Compound  Symmetry  Case  Method  Theoretical direct band gap [eV]
monoclinic Sn3PbO4  Cm  at 0.5 GPa  rev-vdW-DF2  1.486